With r2SCAN+U, we obtain for Ti2KF7 (P2/m) a m* of holes at 12° from the c-axis of 21 m0 and a m_h* along b of 36 m0.
Calculations on TiZr3Am4O14 (R-3m) with DFT (r2SCAN) yield an ab-plane hole mass of 5.2 m0 and a hole effective mass along c of 6.0 m0.
Calculations on zirconolite-2M (Ti2ZrCaO7) with DFT (r2SCAN) yield a m_h* along b of 2.2 m0, an effective mass of holes at an angle of 10° to [10−1] of 2.6 m0 and an effective mass of holes at an angle of 15° to [101] of 6.4 m0.
Calculations on RbTl5Cl6 (C2/m) with r2SCAN+rVV10 yield an effective mass of holes in the [10−1] direction of 0.64 m0, an effective mass of holes in the [101] direction of 0.74 m0 and a m_h* along b of 1.3 m0.
Calculations on K2MgFeCl6 (C2/m) with r2SCAN+U yield a m_h* along b of 3.3 m0 and a hole effective mass m_h* normal to the (001) plane of 3.4 m0.
Calculations on Pb3Se2Cl2 (C2/m) with r2SCAN+rVV10 yield a m_h* along b of 0.20 m0, a hole effective mass along a of 0.54 m0 and a hole effective mass m_h* normal to the (001) plane of 5.1 m0.
Calculations on U3MgK4N8 (R-3m) with DFT (r2SCAN) yield an ab-plane hole mass of 3.5 m0.
With r2SCAN+rVV10, we obtain for CaKPSe4 (P21/m) a m_h* along b of 0.49 m0, a m* of holes at 2° from the c-axis of 2.5 m0 and a hole effective mass at 2 degrees from the direction perpendicular to the bc plane of 6.9 m0.
With r2SCAN+rVV10, we obtain for C20H10F6 (C2/c) a m* of holes at 5° from the c-axis of 2.8 m0, a hole effective mass at 5 degrees from the direction perpendicular to the bc plane of 15 m0 and a m_h* along b of 23 m0.
With r2SCAN+rVV10, we obtain for C4H6N8O8 (P21) a m_h* along b of 3.4 m0, an effective mass of holes at an angle of 9° to [101] of 11 m0 and an effective mass of holes at an angle of 9° to [10−1] of 30 m0.
With r2SCAN+U, we obtain for ScNi2Na3O6 (C2/m) a m* of holes at 7° from the a-axis of 3.8 m0, a m_h* along b of 9.7 m0 and a hole effective mass at 7° from the normal to the ab plane of 18 m0.
Calculations on K2Se2O5 (P1) with DFT (r2SCAN) yield a m* of holes at 4° from the a-axis of 3.0 m0, a hole effective mass m_h* at 12° from the b* axis of 17 m0 and a m* of holes at 15° from the c-axis of 31 m0.
With r2SCAN+rVV10, we obtain for CdHClF2 (P21/m) a hole effective mass along a of 0.77 m0, a m_h* along b of 2.4 m0 and a hole effective mass m_h* normal to the (001) plane of 49 m0.
With DFT (r2SCAN), we obtain for CrSrTeO6 (P-31c) an ab-plane hole mass of 8.2 m0.
With r2SCAN+rVV10, we obtain for C18H30Cl2O2P2PtS2 (P-1) a hole effective mass at 8° from the normal to the ab plane of 1.5 m0, an effective mass of holes at an angle of 3° to [110] of 5.9 m0 and an effective mass of holes at an angle of 7° to [1−10] of 38 m0.
Calculations on silica (I4/mmm) with DFT (r2SCAN) yield a hole effective mass along c of 1.1 m0.
With r2SCAN+rVV10, we obtain for KBSe3 (Cc) a m* of holes at 9° from the a-axis of 0.75 m0, a m_h* along b of 0.98 m0 and a hole effective mass at 9° from the normal to the ab plane of 2.8 m0.
Calculations on Ba4KSb3O (I4/mcm) with r2SCAN+rVV10 yield an ab-plane hole mass of 2.4 m0 and a hole effective mass along c of 10 m0.
With r2SCAN+rVV10, we obtain for ThTlNaCl6 (P-31c) an ab-plane hole mass of 1.1 m0 and a hole effective mass along c of 0.82 m0.
With r2SCAN+rVV10, we obtain for C15H16N2O6 (P21) a hole effective mass perpendicular to the bc plane of 17 m0 and a m_h* along b of 19 m0.
With r2SCAN+rVV10, we obtain for C20H14ClNO2 (P-1) a m* of holes at 2° from the a-axis of 4.0 m0 and a m* of holes at 5° from the c-axis of 23 m0.
Calculations on KCsTe (P4/nmm) with r2SCAN+rVV10 yield an ab-plane hole mass of 1.5 m0 and a hole effective mass along c of 11 m0.
With DFT (r2SCAN), we obtain for Na3YSc2S6 (C2/m) a hole effective mass along a of 0.58 m0, a m_h* along b of 0.58 m0 and a hole effective mass m_h* normal to the (001) plane of 5.2 m0.
With r2SCAN+rVV10, we obtain for CsLi2HoI6 (R-3) an ab-plane hole mass of 1.2 m0.